compound	space group	system	functional	remark	result
Mg$_{8}$B$_{5}$N$_{10}$I	No. 74	Li on the Mg site (LiMg), Wyck. 8i, x/a = 0.2, y/b = 0.25, z/c = 0.03	r2SCAN with HSE06 band edges	further charges may be stable	unpaired-electron count n$_{unp}$ at a net charge of 0 1; unpaired-electron count n$_{unp}$ at a net charge of -1 0.00
C$_{10}$H$_{9}$AgF$_{3}$N$_{3}$O$_{3}$S(1$\bar{1}$2) surface	No. 2	top layer 2 F, then H (out of 4 H), H, C (out of CONH), C (out of C$_{4}$ON), CF, ON (out of CONS), half a plane of C$_{4}$H$_{6}$, CS (out of CONS), C, C$_{3}$ON (out of C$_{4}$ON), ONH (out of CONH), Ag, 3 H (out of 4 H) and 2 F, from the bulk band edges	r2SCAN+rVV10	-	E$_{vac}$ − E$_{CBM}$ 2.87 eV